First-principles data

Hf2NiC in #63 by r2SCAN meta-GGA → volume 14.4 Å³/atom
L12 TiRh3, palladium-for-rhodium substitution (Pd_Rh), 1-in-24 replacement by vdW-DF-cx → density of states within about 0.4 eV of the Fermi energy 0.885 states/eV per atom
VCo3Ni2 in C2/m by MS1 (remark: doubtful) → magnetization M 0.68 μ_B/atom
AlSeI in C2/m by DSH → calculated largest spacing between adjacent energy levels near the Fermi level 3.596 eV, calculated ε(lowest unoccupied) − ε(highest occupied) 3.596 eV